First-principles data

We ran LAK on r2SCAN geometries on an H atom (neighbours In at 1.81 Å (which has 5 O), In at 2.04 Å (5 O); nearest O at 2.44 and 2.50 Å) at interstitial H (charge -1; as H on metal; nearest metals In at 1.8 Å, In at 2.0 Å, In at 3.3 Å, Zn at 3.4 Å and Ga at 3.4 Å) in amorphous InGaZnO4 of low density (5.53 g/cm³) (remark: such values missed their lab check, which had only other elements; a learned potential made the glass; usually not the lowest form at this charge) and found that its nuclear quadrupole coupling constant C_Q of ²H is 0.051 MHz and its η (EFG) is 0.46.